According to DFT (r2SCAN), AlLiSiI6Br2 (P2_13) has a mean atomic volume of 42.3 Å³/atom.
According to r²SCAN+rVV10, HgBaK2Sb2 (Pmc2_1) has a mean atomic volume of 35.1 Å³/atom.